First-principles data

Compound & Symmetry & Case & Functional & Remark & Result \\
\hline
CF$_{2}$ adsorbed on hydroxylated wurtzite ZnO(0001) with 5.6 bridging OH per nm² & - & molecular adsorption, coverage 0.92 nm⁻² & r2SCAN+rVV10 & the slab has an unscreened polarization field; at best metastable, as a reacted form is lower in r2SCAN+rVV10; a bond of the surface opens & shortest F_ads–Zn_surf bond distance 2.18 Å; shortest C_ads–Zn_surf bond distance 1.97 Å; shortest C_ads–O_surf bond distance 1.33 Å; largest change in carbon-fluorine bond length on adsorption 0.175 Å \\
the reaction Al(CH3CH(CH2)CH3)(Me-amd)* → Al(CH3CH(CH2)CH3)* + Me-amd* on Al/Co-terminated CoAl(110) & - & Me-amd: N,N'-dimethylacetamidinate & harmonic transition-state theory on r2SCAN+rVV10//rev-vdW-DF2 & the same calculation in rev-vdW-DF2 missed its lab check on barriers; the slab's lower magnetic state isn't used & log10 of the rate constant of the forward reaction in s⁻¹ at 200 °C 9.8; log10 of the rate constant of the forward reaction in s⁻¹ at 300 °C 10.1; log10 of the rate constant of the forward reaction in s⁻¹ at 400 °C 10.3; log10 of the reverse rate constant in s⁻¹ at 300 °C, per site at unit coverages 8.2 \\
a-In–Ga–Zn–O with cation ratio In:Ga:Zn = 1:1:2 & - & In atom (bonded to 5 O; 1.83 Å from the defect) at an O vacancy (charge 0; the missing O was bonded to 1 In, 1 Ga and 2 Zn; nearest metals Ga at 1.7 Å, Zn at 1.7 Å, In at 1.8 Å, Zn at 2.3 Å and In at 3.4 Å) & HSE06 on r2SCAN geometries & such values missed their lab check, which had only other elements; a learned potential made the glass; the sign means little, as η is near 1 & ¹¹⁵In NQCC (C_Q) 207 MHz \\
gallium nitride (GaN) & - & substitutional Cd impurity at the Ga site paired with a vacant N site, μ$_{tot}$(q = +1) = 1 μB, μ$_{tot}$(q = 0) = 0 μB & DFT-HSE06 & one charge is never the lowest (negative U); such values missed their lab check & E(q = +1, R$_{eq}$ of q = 0) − E(q = +1, R$_{eq}$ of q = +1) 0.70 eV; Huang–Rhys factor in charge state +1, starting from the geometry of charge state 0 30; effective vibrational energy ħΩ of the charge +1 state along the +1/0 configuration coordinate 19 meV; E(q = 0, R$_{eq}$ of q = +1) − E(q = 0, R$_{eq}$ of q = 0) 0.85 eV; Huang–Rhys factor in charge state 0, starting from the geometry of charge state +1 31; effective vibrational energy ħΩ of the charge 0 state along the +1/0 configuration coordinate 24 meV \\
gaseous PdCl & - & - & PBE0-D3(BJ) & - & permanent dipole moment 4.81 D; highest occupied molecular orbital (HOMO) energy -7.28 eV; calculated E$_{LUMO}$ − E$_{HOMO}$ 3.23 eV; vibrational zero-point energy 2.2 kJ/mol; standard molar entropy at 298 K 251 J/(mol K); harmonic IR peak position of the most intense band 360 cm⁻¹ \\
B2 YIn & Pm-3m & after r2SCAN structural relaxation & HSE06 + Boltzmann transport with a constant mean free path & not checked against measurements & relative resistivity change in a transverse magnetic field (orbital effect, averaged over three axes, B times mean free path of 100 T nm) 0.71 %; relative resistivity change in a transverse magnetic field (orbital effect, averaged over three axes, B times mean free path of 1000 T nm) 49 %; orbital Δρ/ρ (B ∥ I, three-axis average, Bℓ = 100 T nm) 0.14 %; orbital Δρ/ρ (B ∥ I, three-axis average, Bℓ = 1000 T nm) 4.8 % \\
amorphous SiO2 with 4.1 OH per nm² & - & reaction O-H* + Mo(C6H6)2 → O-Mo(C6H6)(C6H6·H)*, 1.45 nm² cell & rev-vdW-DF2//r2SCAN+rVV10 & not checked against measurements; a structure isn't fully relaxed; one patch of a glass that a learned potential made; the slab has a lower form & adsorbed-product state energy with respect to the isolated reactants (with annealing of the surface) -0.96 eV \\
clean TiN(100) & - & reaction RuO4 → RuO4* (between the inhibitors) at a full inhibitor layer of benzotriazole (bound by benzotriazole → C6H4N3* + ½ H2; 5.0 per nm²), less one molecule per cell,, 1.78 nm² periodic slab model & optB88-vdW//r2SCAN+rVV10 & not checked against measurements; the top may be a constrained point on the way into the layer & transition-state energy relative to the separated reactants 0.24 eV \\
initially bare Mo(100), after adsorbing 2.5 Cl per nm² & - & 0.79 nm² cell & r2SCAN+rVV10 & r2SCAN+rVV10's magnetism here may be an artefact & total number of ruptured back bonds in the cell 0.0 \\
4H-SiC (P63mc) with N on 6.25% of the C sites (3.0×10²¹ cm⁻³) & - & periodic array of neutral dopants, site beside 4 Si (quasi-cubic), at the undoped r2SCAN lattice, site symmetry 3m, no spin-orbit coupling & HSE06 on r2SCAN geometries & not checked against measurements; another form is close in energy, and other methods may prefer it & penetration of the Fermi level into the conduction band of the impurity-free host with as many electrons in a uniform positive background 0.561 eV \\
baddeleyite-type hafnium oxide & - & substitutional N impurity at the O site paired with a substitutional N impurity at the O site, charge +2, spin 1, on the O site with 3 Hf at a mean 2.08 Å and the O site with 3 Hf at a mean 2.08 Å, about C1 symmetry & DFT-HSE06 & - & total net spin on hafnium atoms 0.19 electrons; total net spin on nitrogen atoms 1.61 electrons; total net spin on oxygen atoms 0.20 electrons \\
clean (0001) facet of Ru & - & reaction SiMe3(NMe2) → C5H14NSi* + H* (by C-H scission; SiMe3(NMe2) = (dimethylamino)trimethylsilane), surface cell area 1.01 nm², p = 10 Pa & transition-state theory on r2SCAN+rVV10 & this method missed its lab check on sticking probabilities; assumes that the H is carried off & lg(r$_{net}$ / s⁻¹) per site, competing pathways excluded, T = 150 °C 4.4; lg(r$_{net}$ / s⁻¹) per site, competing pathways excluded, T = 250 °C 4.3; lg(r$_{net}$ / s⁻¹) per site, competing pathways excluded, T = 350 °C 4.3; lg(r$_{net}$ / s⁻¹) per site, competing pathways excluded, T = 450 °C 4.3 \\
a-InGaZnO$_{4}$ (cooling rate 3 K/ps) & - & O atom (bonded to 1 In and 2 Ga; 3.52 Å from the defect) at interstitial H (charge +1; as a hydroxyl; nearest metals Ga at 2.3 Å, In at 2.5 Å, In at 2.8 Å, In at 3.1 Å and Zn at 3.2 Å) & LAK on r2SCAN geometries & such values missed their lab check; a learned potential made the glass & electric quadrupole coupling constant C_Q of the O-17 nucleus 4.59 MHz \\
SeBr$_{3}$ → SeBr$_{2}$ + Br (gas phase) & - & - & ωB97M-V//ωB97X-D3(BJ) & not checked against measurements & 0 K bond dissociation energy 0.54 eV \\
a-In–Ga–Zn–O with cation ratio In:Ga:Zn = 3:1:1 & - & O atom (bonded to 1 In and 3 Zn; 3.93 Å from the defect) at an O vacancy holding one H (charge -1; as H on metal; the missing O was bonded to 2 In and 1 Zn; nearest metals In at 1.6 Å, In at 2.1 Å, In at 2.2 Å, Zn at 2.6 Å and Zn at 3.1 Å) & LAK on r2SCAN geometries & such values missed their lab check; a learned potential made the glass; it may ionize in a larger cell; metals trap two of the electrons, and in HSE06 such forms are almost never as stable as charge +1; the sign means little, as η is near 1 & electric quadrupole coupling constant C_Q of the O-17 nucleus 2.30 MHz \\
a-In–Ga–Zn–O with cation ratio In:Ga:Zn = 1:2:1 & - & Ga atom (bonded to 4 O; 3.14 Å from the defect) at an O vacancy holding two H (charge +2; as one H on metal and a hydroxyl; the missing O was bonded to 1 In, 2 Ga and 1 Zn; nearest metals Ga at 1.7 Å, Ga at 2.2 Å, In at 2.4 Å, Zn at 2.5 Å and Zn at 3.6 Å) & HSE06 on r2SCAN geometries & such values missed their lab check; a learned potential made the glass & ⁷¹Ga QCC (C_Q) -9.0 MHz \\
N at the Cu(111)/β-Si$_{3}$N$_{4}$(0001) coincidence interface & - & solute coverage 1 atom per 0.50 nm², 9:1 coincidence cell, 0° rotation, Si$_{3}$N$_{4}$ strained -0.3% and -0.3% & RPBE & the same calculation in r2SCAN missed its lab check; an idealized interface, with no sites tried inside the Si3N4; the conductor would break within itself first; the fracture surfaces are metastable; includes a transfer of charge that parted faces wouldn't have & effect of solute on work of separation, per solute atom, Rice-Wang (positive = cohesion-enhancing, negative = embrittling), Si$_{3}$N$_{4}$-side fracture surface carrying the solute 0.28 eV \\
the gas-phase dissociative ionization e⁻ + EtOH → OEt⁺ (rearranged) + H + 2 e⁻ & - & parent molecule: ethanol & B2GP-PLYP-D3(BJ)//ωB97X-D3(BJ) & this method's mean absolute error is over its lab check's limit & thermodynamic energy threshold E$_{thr}$ at 0 K 10.60 eV \\
the second intermediate in the aqueous cleavage of the Si-N bond of SiF3-NHSiH3 (a cluster model of silicon nitride) by HCl & - & 3 further explicit waters, etchant at 1 mol/L, its parts already together, associative path; at this point: adduct & ωB97M-V/SMD//B3LYP-D4 & - & WBI of the Si–N bond to the leaving group 0.46; IAO atomic charge at the Si centre 2.02 e; intrinsic atomic orbital (IAO) charge of the departing nitrogen -0.95 e; Si-O Wiberg bond order (new bond) 0.68 \\
CH$_{3}$CHC on Ir(211) & - & - & rev-vdW-DF2 & - & net QTAIM charge on the adsorbate -0.31 e; change in work function due to adsorption of one adsorbate per 1.09 nm² -0.48 eV; maximum harmonic vibrational wavenumber of the adsorbate 3010 cm⁻¹ \\
copper (Cu) & Fm-3m & B atoms dispersed at random in the lattice interstices, N$_{defects}$/N$_{sites}$ = 2.9/100 & r2SCAN on PBEsol geometries & - & approximate Cu share of the projected DOS at the Fermi level 98 %; approximate B share of the projected DOS at the Fermi level 2 % \\
aqueous [GeF4]²⁻ & - & seesaw, singlet & ωB97M-V/SMD//B3LYP-D4 with no outer waters & - & IAO partial charge of Ge 0.88 e; mean partial charge per fluorine ligand in the intrinsic atomic orbital basis -0.72 e \\
electron-impact cracking of IrOCl$_{4}$ gas to IrOCl$_{3}$⁺ + Cl + 2e⁻ & - & - & r2SCAN-D4//ωB97X-D3(BJ) & not checked against measurements & thermodynamic energy threshold E$_{thr}$ at 0 K 11.33 eV \\
gaseous CuI & - & name: copper monoiodide & CCSD(T)//ωB97X-D3(BJ) & not checked against measurements; includes a large, rough spin-orbit shift & adiabatic ionization energy (AIE) 8.79 eV \\
the gas-phase silylation Ru(EtCp)(dmpd) + SiH4 → Ru(SiH3)(dmpd) + EtCpH & - & EtCpH: 1-ethylcyclopentadiene, dmpd: 2,4-dimethylpentadienyl & PW6B95-D3(BJ)//ωB97X-D3(BJ) & not checked against measurements & ΔH of reaction at 298 K 265.5 kJ/mol \\
Sb-doped 3C-SiC (F-43m) with 6.25% of the Si sites substituted (3.0×10²¹ cm⁻³) & - & periodic charge-neutral doping, pristine r2SCAN lattice constants, SOC not included & HSE06 on r2SCAN geometries & not checked against measurements & Fermi level relative to the conduction band minimum 0.991 eV \\
the gas-phase reaction Ir(allyl)(CO)2 → Ir(allyl)(CO) + CO & - & - & ωB97M-V//PBE0-D3(BJ) & not checked against measurements & DH_298 (bond dissociation enthalpy) 236.6 kJ/mol; G(products) − G(reactants) at 298 K and 1 bar 189 kJ/mol; G(products) − G(reactants) at 500 K and 1 bar 156 kJ/mol; G(products) − G(reactants) at 700 K and 1 bar 124 kJ/mol \\
EtSH adsorbed on a free monolayer of h-BN & - & molecular adsorption, coverage 0.74 nm⁻² & HSE06-D3//r2SCAN+rVV10 & not checked against measurements & energy of adsorption, negative when adsorption is favorable -0.34 eV \\
IrAl & Pm-3m & free-standing 1.06 nm thick (110) film, 5 atomic layers, with 7.9 H atoms/nm² adsorbed in an ordered layer on the top face & PBEsol on rescaled r2SCAN geometries & not checked against measurements & surface binding energy per adsorbed H atom with respect to ½ H$_{2}$ (negative if favourable, not ZPE-corrected) -0.81 eV \\
gaseous HfF4(py) & - & name: tetrafluoro(pyridine)hafnium & r2SCAN-D4//ωB97X-D3(BJ) & not checked against measurements & VIE 10.49 eV; adiabatic ionization energy (AIE) with the cation as a loose complex of fragments 9.69 eV; EA_vert 0.53 eV; adiabatic electron affinity (EA_a) 1.14 eV; first VDE of the corresponding monoanion 1.74 eV \\
alpha-alumina & - & vacant O site paired with a vacant O site, charge -1, spin 1/2, about Ci symmetry, nucleus: Al with 3 O at 1.88 to 2.06 Å, with the most spin, mean of 2 alike & DFT-HSE06 & the isotropic part lacks core polarization & isotropic hyperfine parameter a for ²⁷Al 241 MHz; axial hyperfine coupling constant b of ²⁷Al with A∥ = a + 2b 25.1 MHz \\
amorphous Si$_{3}$N$_{4}$ with surface densities of 4.3 NH$_{2}$ and 4.3 NH per nm² & - & (cyclopentadienyl)tris(dimethylamido)hafnium adsorbed on a full inhibitor layer of butylamine (bound by BuNH2 → C4H11N*; 1.7 per nm²), less one molecule per cell,, 1.16 nm² periodic slab model & transition-state theory on rev-vdW-DF2//r2SCAN+rVV10 & not checked against measurements; one patch of a glass that a learned potential made; the slab has a lower form; with estimated vibrations & activation energy of non-dissociative desorption at 250 °C (Arrhenius) 0.94 eV; common logarithm of k$_{des}$ in s⁻¹ for the molecularly adsorbed species leaving intact at 150 °C 7.8; common logarithm of k$_{des}$ in s⁻¹ for the molecularly adsorbed species leaving intact at 250 °C 10.0; common logarithm of k$_{des}$ in s⁻¹ for the molecularly adsorbed species leaving intact at 350 °C 11.5 \\